| formula | symmetry | system | functional | remark | result |
|---|---|---|---|---|---|
| amorphous Ga-Zn oxide (Ga:Zn = 1:1) | - | O atom (bonded to 1 Ga and 3 Zn; 3.24 Å from the defect) at an O vacancy with one H 2.2 Å away (charge -1; as H on metal; the missing O was bonded to 1 Ga and 3 Zn; the metals nearest to the vacant site are Zn at 1.5 Å, Zn at 1.9 Å, Zn at 2.1 Å, Ga at 2.3 Å and Ga at 3.4 Å) | r²SCAN | such values missed their lab check; a learned potential made the glass; the structure isn't a minimum in HSE06; metals trap two of the electrons | ¹⁷O C_Q -3.60 MHz; electric field gradient asymmetry parameter 0.78 |
| gaseous Mn(OH)(acac) | - | name: (acetylacetonato)(hydroxo)manganese | binary-encounter-Bethe (BEB) theory on Hartree-Fock orbitals with an ωB97M-V threshold | not checked against measurements | rate coefficient for ionization by electron impact (Maxwell–Boltzmann distribution, k_BT_e = 2 eV) 3.4e-16 m³/s; rate coefficient for ionization by electron impact (Maxwell–Boltzmann distribution, k_BT_e = 3 eV) 2.7e-15 m³/s; rate coefficient for ionization by electron impact (Maxwell–Boltzmann distribution, k_BT_e = 5 eV) 1.8e-14 m³/s; rate coefficient for ionization by electron impact (Maxwell–Boltzmann distribution, k_BT_e = 10 eV) 1e-13 m³/s |
| Si(001)-(2×1)-H surface with the in-plane lattice strained +1.5% from its unstrained value | - | reaction Si3H8(g) + H* → SiH3* + Si2H6(g) (exchange with a surface group; the molecule's Si atom gives one of its own H atoms to the leaving group, and takes the surface's) at a surface Si atom, 2.44 nm² cell | transition-state theory on HSE06-D3(BJ)//r²SCAN+rVV10 | not checked against measurements | log10 k (s⁻¹) for barrier crossing from the adsorbed state, 800 °C 4.0; log10 k (s⁻¹) for barrier crossing from the adsorbed state, 1000 °C 5.5 |
| cubic lanthana | - | Si<sub>O</sub> defect | DD-RSH-CAM | this charge state isn't settled | closest silicon–oxygen distance, charge state 0 1.79 Å; off-center distance of the Si dopant, charge state 0 1.76 Å; closest silicon–lanthanum distance, charge state -2 2.72 Å; off-center distance of the Si dopant, charge state -2 1.03 Å |
| O-vacancy complex with 2 N in place of 2 neighboring O, near the interface between amorphous SiO<sub>2</sub> and the amorphous InGaZnO<sub>4</sub> beneath it | - | 6.4 Å into the amorphous InGaZnO4 from interface 1 | HSE | one site in one model; the defect moves or rebonds away from this site | M<sub>tot</sub> (spin) for charge state +1 1 μB; largest Hirshfeld-projected spin on any one atom, an N atom, charge state +1 0.78 μB |
| an adlayer of atomic H on Rh(100) | - | 1.16 nm² cell | rev-vdW-DF2 | - | integral formation energy per adsorbate at 0.9 nm⁻², referred to gaseous H<sub>2</sub> -0.52 eV; integral formation energy per adsorbate at 2.6 nm⁻², referred to gaseous H<sub>2</sub> -0.52 eV; integral formation energy per adsorbate at 5.2 nm⁻², referred to gaseous H<sub>2</sub> -0.52 eV; integral formation energy per adsorbate at 7.7 nm⁻², referred to gaseous H<sub>2</sub> -0.51 eV; integral formation energy per adsorbate at 10.3 nm⁻², referred to gaseous H<sub>2</sub> -0.50 eV; integral formation energy per adsorbate at 13.8 nm⁻², referred to gaseous H<sub>2</sub> -0.50 eV |
| clean AlN(10-10) | - | ordered monolayer of the thiol C7H8S (R-SH → RS* + H*, R = benzyl, H* on a surface anion), 3.24 molecules per nm², 1 per cell | rev-vdW-DF2 | this kind of calculation missed its lab check; such changes were mostly too negative | coating-induced vacuum level shift without band bending -0.74 eV |
| TiI4(g) + 2 SiH3N(CH3)2(g) → TiSi(s) + SiI4(g) + 2 HN(CH3)2(g) + 2 H2(g) | - | - | RPBE//rev-vdW-DF2 | this method missed its lab check, putting depositions too far uphill | reaction energy from total electronic energies 0.68 eV; Gibbs reaction energy at 200 °C, all gases at 1 bar each -0.18 eV; Gibbs reaction energy at 300 °C, all gases at 1 bar each -0.37 eV; Gibbs reaction energy at 400 °C, all gases at 1 bar each -0.56 eV |
| an O vacancy with added 2 H near the interface of orthorhombic Hf0.5Zr0.5O2(100) on amorphous Al2O3 | - | 0.7 Å into the amorphous Al2O3 from interface 1 | HSE | one site in one model; this method missed its lab check | thermodynamic transition level (+2/0) with respect to the valence band maximum of orthorhombic Hf<sub>0.5</sub>Zr<sub>0.5</sub>O<sub>2</sub> 3.84 eV |
| •Si≡O3 defect near the SiO<sub>2</sub>/Si(001) interface | - | 3.1 Å into the amorphous SiO2 from interface 1, total charge 0, reaction: Si-Cl + H2O → Si-OH + HCl | r²SCAN | one path at one site in one model; the top is that of the reactants' approach, before the bond breaks; the reactants have a lower arrangement; not checked against measurements | barrier for the forward reaction 0.31 eV |
| N at the Σ27 (115)[1-10] symmetric tilt grain boundary in fcc Cu | - | interstitial, 1.0 solute atoms per nm² | LAK + Landauer transport | the same calculation in r2SCAN missed its lab check on pure metals' clean boundaries; may depend on the cell's size; may not be converged; the boundary changed form in its last relaxation | change in specific resistance relative to the clean grain boundary 0.162 fΩ m²; resistance–area product (RA) 0.287 fΩ m²; 1 − T̄ (T̄ = mean electron transmission probability) 24.4 %; Landauer conductance per unit cross-sectional area 0.8513 ×10¹⁵ S/m² |
| Al(C<sub>2</sub>H<sub>5</sub>)<sub>2</sub>I* → Al(C<sub>2</sub>H<sub>5</sub>)<sub>2</sub>* + I* on Al/Cu-terminated θ-CuAl<sub>2</sub>(101) | - | - | r²SCAN+rVV10//rev-vdW-DF2 | this method puts whole depositions too far uphill; a bond is so stretched that an adsorbate may be little more than its pieces | ΔE<sub>r</sub> (each adsorbed species calculated separately) 0.11 eV |
| amorphous Ga-Zn-O with Ga:Zn = 2:1 | - | Ga atom (bonded to 4 O; 2.23 Å from the defect) at interstitial H (charge +1; as a hydroxyl; nearest metals Ga at 2.2 Å, Ga at 2.4 Å, Ga at 2.6 Å, Ga at 3.1 Å and Zn at 3.3 Å) | HSE06 on r²SCAN geometries | such values missed their lab check; a learned potential made the glass | ⁷¹Ga quadrupole coupling constant (C_Q) -11.6 MHz |
| clean rutile TiO<sub>2</sub>(110) | - | ordered monolayer of the thiol C10H5F17S (R-SH → RS* + H*, R = 1H,1H,2H,2H-perfluorodecyl, H* on a surface anion) | r²SCAN+rVV10 on rev-vdW-DF2 geometries | not checked against measurements; sensitive to the slab's thickness; a small difference, which magnifies errors | differential reaction energy per molecule from 2.09 to 2.61 molecules/nm² (negative = favorable) -1.2 eV |
| the gas-phase protolysis Pt(MeCp)(CH3)3 + PH3 → Pt(MeCp)(CH3)2(PH2) + CH4 | - | - | ωB97X-D3(BJ) | - | ΔS‡(298 K, 1 bar) relative to separated reactants on the singlet surface -157.3 J/(mol K); ΔZPVE from the separated reactants to the singlet TS 0.5 kJ mol⁻¹ |
| zinc-blende ZnS | - | V<sub>Zn</sub> defect, net spin 1 μB at charge +1 and 0 μB at charge 0 | HISS | - | configuration coordinate displacement ΔQ for the +1/0 transition 3.70 amu^½ Å; largest atom displacement on changing charge state, +1/0 0.30 Å |
| amorphous In-Ga oxide (In:Ga = 1:1) | - | O atom (bonded to 1 In and 2 Ga; 3.36 Å from the defect) at an O vacancy holding one H (charge +1; as H on metal; the missing O was bonded to 3 In and 1 Ga; nearest metals In at 2.5 Å, In at 2.5 Å, In at 2.7 Å, Ga at 2.7 Å and In at 3.0 Å) | HSE06 on r²SCAN geometries | such values missed their lab check; a learned potential made the glass; includes a lasting rearrangement of the glass | ¹⁷O C_Q 4.95 MHz |
| amorphous In-Zn oxide (In:Zn = 1:2) | - | O atom (bonded to 2 In and 2 Zn; 3.45 Å from the defect) at interstitial H (charge +1; as a hydroxyl; nearest metals Zn at 2.2 Å, Zn at 2.5 Å, In at 2.6 Å, In at 2.6 Å and In at 2.8 Å) | r²SCAN | such values missed their lab check; a learned potential made the glass | ¹⁷O C_Q 2.78 MHz; electric field gradient asymmetry parameter 0.69 |
| Ge (Fd-3m) with Mg on 1.56% of the Ge sites (6.8×10²⁰ cm⁻³) | - | periodic array of neutral dopants, at the undoped r2SCAN lattice, no spin-orbit coupling, conduction band edge taken at L | HSE06 on r²SCAN geometries | this method missed its lab check; the band is ill-defined at some k-points; the mass is rough, as the band is strongly mixed | hole conductivity effective mass 0.353 m_0; unscreened plasma frequency 2.31 eV |
| wurtzite gallium nitride | P6<sub>3</sub>mc, hexagonal | (Zn<sub>Ga</sub> + As<sub>N</sub>) complex, charge 0, spin 1/2, about Cs symmetry, nucleus: As with 3 Ga at 2.28 to 2.29 Å and 1 Zn at 2.37 Å, part of the defect and with the most spin | DD-PBE0 on HSE06 geometries | the isotropic part lacks core polarization | Fermi contact hyperfine constant of ⁷⁵As 71.6 MHz; b(⁷⁵As) (anisotropic hf term, A∥ = a + 2b) 188 MHz |
| regular O atom (as a self-trapping site) near the interface of amorphous HfO2 on amorphous InGaZn4O7 | - | 2.3 Å into the amorphous InGaZn4O7 from interface 2, at a site bonded to 1 Ga + 1 In + 1 Zn | HSE | one site in one model; shallow levels aren't counted; a stable charge may be missing | only stable charge state within the gap of amorphous InGaZn<sub>4</sub>O<sub>7</sub> 0.00 e |
| (100) LiF | - | ligand transfer F* + SiI(CH3)3 → I* + SiF(CH3)3, which hands I to a top Li atom (originally bonded to 5 F), 1.18 nm² cell | transition-state theory on r²SCAN+rVV10 | this method missed its lab check on barriers; the products lie above the transition state | log10 k (k in s⁻¹) at 150 °C, starting from the adsorbed state -3.2; log10 k (k in s⁻¹) at 250 °C, starting from the adsorbed state -0.2; log10 k (k in s⁻¹) at 350 °C, starting from the adsorbed state 1.9 |
| rock-salt magnesium oxide | - | Fe<sub>Mg</sub> defect, net spin 4 μB at charge 0 and 3 μB at charge -1 | DD-r²SCAN + one-dimensional multiphonon theory with HSE06 coupling | other routes probably dominate; such values missed their lab check badly, and real capture can be far faster | σ<sub>n</sub> (direct multiphonon, 300 K, q = 0) 1.8e-19 cm² |
| transfer of one hydrogen atom from CH<sub>3</sub>CH(CH<sub>3</sub>)OH* to the surface, leaving CH<sub>3</sub>CH(CH<sub>3</sub>)O*, on Ir(111) initially covered with 1.9 Cp rings/nm² | - | 1.61 nm² cell | harmonic transition-state theory on r²SCAN+rVV10//rev-vdW-DF2 | the same calculation in rev-vdW-DF2 missed its lab check on clean surfaces' barriers; the layer has a lower arrangement that the search missed; may be too fast, as any rise to the separated fragments isn't counted | log10(k<sub>1</sub>/s⁻¹), forward step, T = 200 °C 7.3; log10(k<sub>1</sub>/s⁻¹), forward step, T = 300 °C 8.2; log10(k<sub>1</sub>/s⁻¹), forward step, T = 400 °C 8.8 |
| clean C54-TiSi<sub>2</sub>(001) slab | - | O atom (bonded to C, and to Ti of the surface; one of 4 alike) of intact adsorbed dicobalt hexacarbonyl tert-butylacetylene, coverage 0.64 per nm² | PBEsol ΔSCF on r²SCAN+rVV10 geometries | its lab check passed, but had no case like this; the thin slab distorts; the surface is metastable, as it has a lower form; partly dissociated, with a bond stretched by over 18% | E<sub>B</sub>(O 1s) (E<sub>F</sub> = 0, calibrated to one experimental line) 530.86 eV |
| initially bare NiSi(010), in the setting Pnma, whose b is the shortest axis, after adsorbing 21.3 F per nm² | - | 1.13 nm² cell | RPBE//r²SCAN+rVV10 | a rebuilt layer, which a real surface needn't reach; the starting surface has a lower form | work function Φ 5.44 eV; modification-induced work function change, ΔΦ 0.89 eV |
| clean c-TaN(100) with a distorted structure | - | surface Ta atom (bonded to 5 N, and to Si of the adsorbate; 0.6 Å below the adsorbate-free surface's top heavy atom) beside intact adsorbed Si2Cl6, coverage 0.65 per nm² | r²SCAN ΔSCF on r²SCAN+rVV10 geometries | its lab check passed, but had no case like this; the thin slab distorts; the surface is metastable, as it has a lower form; partly dissociated, with a bond stretched by over 18%; the slab is probably too thin, so it may be 0.4 eV off; its calibration, in a metal, may not carry over | E<sub>B</sub>(Ta 4f7/2) (E<sub>F</sub> = 0, calibrated to one experimental line) 23.80 eV |
| amorphous HfO<sub>2</sub> slab, bare before 0.8 HBr per nm² were added | - | recoil ejection of Br from the surface, kick along the outward normal to the Br atom, which has 1 Br-Hf bond to the surface and is outermost, 1.19 nm² cell at 0 K, one trajectory after a recoil of 5.534 eV | r²SCAN molecular dynamics | the fragment may still share charge with the slab where its flight was stopped; a learned potential made the glass | perpendicular kinetic energy E<sub>⊥</sub> of Br at 14.8 fs 4.86 eV; perpendicular kinetic energy E<sub>⊥</sub> of Br at 29.8 fs 3.96 eV; perpendicular kinetic energy E<sub>⊥</sub> of Br at 47.8 fs 3.14 eV; perpendicular kinetic energy E<sub>⊥</sub> of Br at 65.8 fs 2.57 eV; perpendicular kinetic energy E<sub>⊥</sub> of Br at 86.8 fs 2.12 eV; perpendicular kinetic energy E<sub>⊥</sub> of Br at 110.8 fs 1.79 eV |
| WOCl<sub>4</sub> + 4/3 NH<sub>3</sub> → W + 2/3 N<sub>2</sub> + 1/2 O<sub>2</sub> + 4 HCl (W solid, all other species in the gas phase) | - | - | optB88-vdW//rev-vdW-DF2 | this method missed its lab check, putting depositions too far uphill | reaction energy from total electronic energies 5.13 eV; Gibbs reaction energy at 200 °C, all gases at 1 bar each 2.91 eV; Gibbs reaction energy at 300 °C, all gases at 1 bar each 2.54 eV; Gibbs reaction energy at 400 °C, all gases at 1 bar each 2.16 eV |
| bimolecular gas-phase addition step H<sub>2</sub>S + RuOF<sub>4</sub> → Ru(OH)(SH)F<sub>4</sub> | - | - | PBE0-D3(BJ)//ωB97X-D3(BJ) | not checked against measurements; spin-contaminated; a far lower saddle may exist | activation enthalpy ΔH‡ at 298 K for the triplet pathway from isolated reactants 62.6 kJ mol⁻¹ |
| GeSi<sub>3</sub> | P-4m2, tetragonal | Au<sub>Si</sub> defect, an ordered alloy, on the 2g site with 2 Si + 2 Ge neighbours at a mean 2.38 Å | DD-RSH-CAM | spin-orbit coupling matters here, and is left out; less sure for a partly filled d or f shell; this method missed its lab check | charge-state transition level (0/−) under the CBM 0.29 eV |
| CuAu-I ordered InGaAs2 | P-4m2 | Cu on Ga's site, net spin 1 μB at charge -1 and 0 μB at charge -2 | HSE | such values missed their lab check | reorganization energy in charge state -1, from the optimized geometry of charge state -2 0.09 eV; S<sub>HR</sub> in charge state -1, from the geometry of charge state -2 7.2; effective phonon frequency ħΩ for charge state -1 in the -1/-2 configuration coordinate diagram 11 meV; reorganization energy in charge state -2, from the optimized geometry of charge state -1 0.10 eV; S<sub>HR</sub> in charge state -2, from the geometry of charge state -1 7.5; effective phonon frequency ħΩ for charge state -2 in the -1/-2 configuration coordinate diagram 11 meV |